Simulation summary

1. ordered Hg0.5Cd0.25Zn0.25S (I-42m, no. 121), temperature: 300, mass of: S, mass: 79.0: Boltzmann equation in r2SCAN+rVV10, with S's mass set to 79 relative coherence contribution to the lattice thermal conductivity at 300 K (BTE, r2SCAN, one element's mass changed) 13.40 %, four-phonon contribution to the total scattering rate of heat-carrying phonons at 300 K with one element's mass modified (BTE, r2SCAN) 38.5 %, mean free path Λ50 at which the normalized cumulative κ_lat reaches 0.5 (r²SCAN BTE, one element's mass modified, T = 300 K) 6.8 nm, r2SCAN phonon thermal conductivity in the a direction at 300 K from Boltzmann transport theory with one element's mass artificially altered 1.08 W/(m K), b-axis lattice thermal conductivity at 300 K (BTE, r2SCAN) with the atomic mass of one element changed 1.08 W/(m K), phonon thermal conductivity in the c direction at 300 K from the BTE with r2SCAN force constants and one element assigned a different mass 0.64 W/(m K)